Calculated properties

| Compound | Symmetry | Case | Theory | Remark | Result | experimental value |
|---|---|---|---|---|---|---|
| cesium lead tribromide | Amm2 | - | PBEsol | - | lattice constant a 5.953 Å; lattice constant b 11.48 Å; lattice constant c 11.48 Å; density 4.910 g/cm³; mean distance to the nearest neighbour 3.104 Å; shortest distance from Br to its first shell of neighbours 2.963 Å | CsPbBr3 (orthorhombic, Pnma): density = 4.87 g/cm³ (300 K) |
| beta′-AgZn | - | [111] axis strained uniaxially by -0.5% | PBE | - | lattice constant a 3.182 Å; density 8.930 g/cm³; mean distance to the nearest neighbour 2.743 Å; shortest distance from Ag to its first shell of neighbours 2.743 Å; longest distance from Ag to its first shell of neighbours 2.760 Å; mean transverse strain 0.165 % | unstrained AgZn (β, CsCl type, Pm-3m): a = 3.15 Å |
| brookite titania | Pbca | (001) biaxial strain, ε = -4.5% | PBE | - | lattice constant a 4.945 Å; lattice constant b 8.847 Å; lattice constant c 5.758 Å; density 4.211 g/cm³; mean distance to the nearest neighbour 1.862 Å; shortest distance from Ti to its first shell of neighbours 1.854 Å | TiO2 (oP24, Pbca): a = 9.19 Å (on the paper's own axes); unstrained TiO2 (brookite, Pbca): density = 4170 kg/m³ |
| ordered Mn3Sn0.5Ge0.5 | P4/mmm | - | PBE | not the ground state | lattice constant a 5.440 Å; lattice constant c 3.582 Å; density 8.160 g/cm³; mean distance to the nearest neighbour 2.597 Å; shortest distance from Sn to its first shell of neighbours 2.693 Å; longest distance from Sn to its first shell of neighbours 2.720 Å | - |
| Cd3Ga2SnO8 | Cm | +2.4% biaxial strain in the (001) plane | LDA | - | lattice constant a 18.43 Å; lattice constant b 3.395 Å; lattice constant c 5.730 Å; density 6.768 g/cm³; mean distance to the nearest neighbour 2.023 Å; shortest distance from Cd to its first shell of neighbours 2.144 Å | - |
| Cu3Se2Te | P3m1 | - | PBEsol | - | lattice constant a 3.969 Å; lattice constant c 17.89 Å; density 6.479 g/cm³; mean distance to the nearest neighbour 2.424 Å | - |
| Cd3MgSn2O8 | Pm | (100) biaxial strain, ε = +1% | PBEsol | - | lattice constant a 5.446 Å; lattice constant b 3.203 Å; lattice constant c 9.956 Å; density 6.951 g/cm³; mean distance to the nearest neighbour 2.116 Å; shortest distance from Cd to its first shell of neighbours 2.214 Å | - |
| Nb2W2Mo | C2/m | - | LDA | - | lattice constant a 13.06 Å; lattice constant b 4.488 Å; lattice constant c 2.753 Å; density 13.50 g/cm³; mean distance to the nearest neighbour 2.701 Å; β of the conventional cell 97.94 ° | - |